DFT results

Ba2SbCl (R-3m, #166); HSEsol; net moment 0.00 μB per atom
Sc2GeTe4 (P2/m, #10); r²SCAN+rVV10; net moment 0.00 μB per atom
Bi4CdSe7 (P2_1/m, #11); r²SCAN+rVV10; net moment 0.00 μB per atom
rock-salt ScS (Fm-3m); PBEsol; net moment 0.00 μB per atom
BaCaCu2O4 (P4/mmm); r²SCAN+U; net moment 0.00 μB per atom
Mg2PtSi (P6_3/mmc, #194); r2SCAN; net moment 0.00 μB per atom
calcium metagermanate perovskite (Pnma, #62); HSE06; net moment 0.00 μB per atom
Y2Ni3Sn5 (Cmc2_1, #36); r2SCAN; net moment 0.00 μB per atom
La2Pd3Si (Pmm2, #25); r2SCAN; net moment 0.00 μB per atom
Pd8Ge2Si (C2/m); r2SCAN; net moment 0.00 μB per atom
TaFe4Ir (F-43m, #216); r2SCAN; net moment 1.65 μB per atom
K2ZnSe2 (Ibam, #72); r²SCAN+rVV10; net moment 0.00 μB per atom
YSI (Pmmn, #59); rev-vdW-DF2; net moment 0.00 μB per atom
Li5InS4 (P21/m); r²SCAN+rVV10; net moment 0.00 μB per atom
LaZnAl (C2/m, #12); r2SCAN; net moment 0.00 μB per atom
KFe2S3 (Cmcm, #63); r2SCAN; net moment 0.00 μB per atom
La2CuGa (Amm2, #38); r2SCAN; net moment 0.00 μB per atom
BiMg2VO6 (Cmcm, #63); r2SCAN; net moment 0.00 μB per atom
PbHfS3 (Pnma, #62); r2SCAN; net moment 0.00 μB per atom
CaIrSn2 (Cmcm, #63); r2SCAN; net moment 0.00 μB per atom
monoclinic hafnium(IV) oxide; r2SCAN; net moment 0.00 μB per atom
ScWC2 (R-3m, #166); r2SCAN; net moment 0.00 μB per atom
Zr4In2N (I4_1/amd, #141); r2SCAN; net moment 0.00 μB per atom
ScPtIn (P-62m, #189); r2SCAN; net moment 0.00 μB per atom